Crystal; System; Theory; Remark; Initial-state Zn 1s core-level binding energy shift relative to the Zn average in the defect-free film [eV]; ΔE_B(Zn 1s, initial state) with respect to the same site in the defect-free cell [eV]
amorphous In-Zn oxide (In:Zn = 1:2); "Zn atom (bonded to 3 O and 1 H; to 4 O without the defect; 1.73 Å from the defect) at an O vacancy with one H 3.9 Å away (charge -1; as H on metal; the missing O was bonded to 1 In and 3 Zn; the metals nearest to the vacant site are In at 1.7 Å, Zn at 1.8 Å, In at 2.4 Å, In at 2.5 Å and Zn at 3.2 Å)"; r2SCAN meta-GGA; "not checked against measurements; a learned potential made the glass; it may ionize in a larger cell; metals trap two of the electrons, and in HSE06 such forms are almost never as stable as charge +1; includes a lasting rearrangement of the glass; without the cell's charged background, about 0.2 eV higher per unit of positive charge; with the core hole its sign may differ"; 0.76; 0.49